An O atom (bonded to 1 In and 3 Ga at 1.91 to 2.30 Å) in non-crystalline InGaZnO<sub>4</sub> formed by cooling at 3 kelvin per picosecond (quenched sample no. 7, free of defects) was studied in r2SCAN meta-GGA (remark: such values missed their lab check; a learned potential made the glass), where its electric quadrupole coupling constant C_Q of the O-17 nucleus equals 2.71 MHz and its EFG tensor asymmetry equals 0.49.
An O atom (bonded to 1 In and 2 Ga; 2.75 Å from the defect) at an O vacancy holding two H (charge 0; as two H on metals; the missing O was bonded to 2 Ga and 1 Zn; nearest metals Ga at 1.7 Å, Zn at 2.0 Å, Ga at 2.0 Å, Ga at 3.1 Å and In at 3.4 Å) in a-In–Ga–Zn–O with cation ratio In:Ga:Zn = 1:3:2 was studied in r2SCAN meta-GGA (remark: such values missed their lab check; a learned potential made the glass), where its electric quadrupole coupling constant C_Q of the O-17 nucleus equals 5.08 MHz and its EFG tensor asymmetry equals 0.46.